First-principles data

Pt (platinum) (Fm-3m, No. 225), isolated [110] nanowire with a diameter of 0.74 nm, made, resolved by projection on spheres around the atoms, axial current, 300 K, 8 atoms in the 1D unit cell by PBEsol (remark: functionals differ widely on its moments; another spin state competes) → G<sub>undercoordinated</sub>/G<sub>total</sub> (ballistic) 84.0 %
Pd<sub>2</sub>Si (palladium silicide) (P-62m, No. 189), suspended (10-10)-oriented film, 1.12 nm in thickness,, conduction along [0001] at 300 K, partitioned by atomic-sphere projection weights, slab of 14 atomic layers cleaved to leave Pd 0.34 Å above the underlying Si plane on each face by r2SCAN → relative contribution of atomic layer 7 from the top (palladium) to the ballistic conductance 6.4 %
Ta (tantalum metal) (Im-3m, No. 229), isolated [110] nanowire with a diameter of 1.09 nm, made, resolved by projection on spheres around the atoms, axial current, 300 K, 24 atoms in the 1D unit cell by r2SCAN (remark: magnetic here, unlike the bulk, perhaps spuriously; functionals differ widely on its moments) → G<sub>undercoordinated</sub>/G<sub>total</sub> (ballistic) 76.0 %
Cu (copper) (Fm-3m, No. 225), isolated [110] nanowire with a diameter of 1.02 nm, made, resolved by projection on spheres around the atoms, axial current, 300 K, 18 atoms in the 1D unit cell by r2SCAN → G<sub>undercoordinated</sub>/G<sub>total</sub> (ballistic) 68.0 %
Rh (rhodium metal) (Fm-3m, No. 225), suspended (100)-oriented film, 0.95 nm in thickness,, 5 monolayers, 300 K, transport along [011], projected onto atomic spheres by r2SCAN → G<sub>layer</sub>/G<sub>total</sub> (ballistic, layer 1 from the top) 21.0 %, G<sub>layer</sub>/G<sub>total</sub> (ballistic, layer 2 from the top) 20.6 %, G<sub>layer</sub>/G<sub>total</sub> (ballistic, layer 3 from the top) 16.8 %
Al (Fm-3m), free-standing 1.15 nm thick (111) film, 5 atomic layers, with 7.3 O atoms/nm² adsorbed in an ordered layer on the top face, 300 K, current along [10-1], by projection on atomic spheres by r2SCAN → relative contribution of adsorbed oxygen to the ballistic conductance 6.2 %, G<sub>layer</sub>/G<sub>total</sub> (ballistic, layer 1 from the top) 11.8 %, G<sub>layer</sub>/G<sub>total</sub> (ballistic, layer 2 from the top) 20.3 %, G<sub>layer</sub>/G<sub>total</sub> (ballistic, layer 3 from the top) 19.0 %, G<sub>layer</sub>/G<sub>total</sub> (ballistic, layer 4 from the top) 21.7 %, G<sub>layer</sub>/G<sub>total</sub> (ballistic, layer 5 from the top) 21.0 %
WC (tungsten carbide) (P-6m2, No. 187), suspended (0001)-oriented film, 0.43 nm in thickness,, conduction along [11-20] at 300 K, decomposed by atomic-sphere projection, 3 layers of atoms, each face ending in tungsten by r2SCAN → relative contribution of atomic layer 1 from the top (tungsten) to the ballistic conductance 45.9 %, relative contribution of atomic layer 2 from the top (carbon) to the ballistic conductance 8.1 %
CoSi<sub>2</sub> (cobalt disilicide) (Fm-3m, No. 225), suspended (111)-oriented film, 3.07 nm in thickness,, 30-atomic-layer slab, Si-terminated on both sides, unrelaxed spacing of 0.77 Å to the subsurface Co layer, ordered O adlayer (8.2 atoms/nm²) on the top surface, T = 300 K, transport along [10-1], projected onto atomic spheres by r2SCAN → relative contribution of atomic layer 12 from the top (silicon) to the ballistic conductance 1.0 %, relative contribution of atomic layer 13 from the top (silicon) to the ballistic conductance 0.9 %, relative contribution of atomic layer 14 from the top (cobalt) to the ballistic conductance 7.2 %, relative contribution of atomic layer 15 from the top (silicon) to the ballistic conductance 1.0 %, relative contribution of atomic layer 16 from the top (silicon) to the ballistic conductance 1.0 %, relative contribution of atomic layer 17 from the top (cobalt) to the ballistic conductance 6.9 %